Simulation summary

Mg$_2$SnS$_2$Te in P3m1 by PBEsol => mean electron effective mass 0.30 m_e
Hf2Zr2S7Se in P3m1, +2% uniaxial strain along [0001], other dimensions held by r²SCAN+D3(BJ) => mean electron effective mass 0.69 m_e
SrCaSnPbTe$_4$ in P2/m by PBEsol => mean electron effective mass 0.18 m_e
Rb$_2$KAg$_3$Sb$_2$ in R$\bar{3}$m, biaxially strained by +1% in the (10$\bar{1}$0) plane by r2SCAN => mean electron effective mass 0.35 m_e
Li$_3$AsO$_4$ in P$\bar{4}$3n, (001) in-plane biaxial strain of +3%, no out-of-plane cell relaxation by PBEsol => mean electron effective mass 0.55 m_e
ScPS$_2$Se$_2$ in P1 by TASK => mean electron effective mass 1.02 m_e
W3MoO12 in Pmm2 by LAK (remark: doubtful) => mean electron effective mass 0.30 m_e
C$_{28}$H$_{22}$O$_2$S$_4$ in P2$_1$/c, at 1.5 gigapascals by SCC-DFTB+LJ (tight binding) => mean electron effective mass 4.02 m_e
C$_2$H$_7$N$_3$S$_2$ in P$\bar{1}$ by r²SCAN+D3(BJ) => mean electron effective mass 1.67 m_e
gamma-PbGe$_4$O$_9$, uniaxial [100] strain of +3.6% by PBEsol => mean electron effective mass 1.46 m_e
Ca$_2$CO$_4$ in Pnma, with the lattice vectors of Ca$_2$SiO$_4$ by PBEsol => mean electron effective mass 0.67 m_e
HfSn$_3$S$_7$Se in R3m, biaxially strained by -2.4% in the (0001) plane by PBEsol => mean electron effective mass 0.38 m_e